{"compound": "Ge diffusion along the Σ11 symmetric tilt grain boundary of fcc Cu with boundary plane (113) and tilt axis [1-10]", "method": "RPBE", "remark": "the same calculation in r2SCAN missed its lab check", "segregation energy relative to the most stable site in bulk Cu (negative = favourable) [eV]": -0.11}